Simulation summary

According to r2SCAN, the Y-Ir-Ga compound Y5Ir6Ga6 [Im-3m] (no spin) has a volume of 18.8 Å³ per atom.

At the r2SCAN level, the Sc-In compound ScIn [P4/mmm] shows a largest atomic moment of 0.40 μB, a magnetisation of 0.00 T, a size of the spin polarisation at Fermi level of 0.0 % and a lead of parallel spins over the best other order of -4.3 meV per magnetic atom.